DFT results

crystal  system  theory  remark  result
interstitial H near the interface of pseudomorphic Al0.25Ga0.75N on GaN(0001)  2.5 Å into the Al0.25Ga0.75N from interface 1, the Ga face, (0001), of GaN against Al0.25Ga0.75N, bonded to 1 Ga + 1 N at charge +1, bonded to 1 Al + 2 Ga at charge -1  DFT-r2SCAN  one site in one model; one charge is only metastable; its depth differs with its charge; the same calculation in HSE06 missed its lab check  transition level above valence band of GaN (+1/0) 2.94 eV
N vacancy near the interface of SiO2 on the polar faces of GaN  3.9 Å into the GaN from interface 1, the Ga face, (0001), of GaN against SiO2, at a site bonded to 4 Ga  DFT-r2SCAN  one site in one model; a metastable level in HSE06; not converged with the cell's size; the same calculation in HSE06 missed its lab check  transition level above valence band of GaN (+3/+2) 0.00 eV
N vacancy with added O near the interface of Al2O3 on GaN(0001)  1.5 Å into the GaN from interface 1, the Ga face, (0001), of GaN against Al2O3  DFT-HSE06  one site in one model; one charge is only metastable; this method missed its lab check  transition level above valence band of GaN (+1/0) 3.70 eV; transition level above valence band of GaN (+1/-1) 3.27 eV